DFT results

Crystal & Space group & System & Method & Volume [A^3/atom] \\
\hline
W$_4$Se$_5$Te$_3$ & Cm & -0.75% uniaxial strain along [001] & MACE-MPA-0+D3(BJ) (machine-learned potential) & 22.2 \\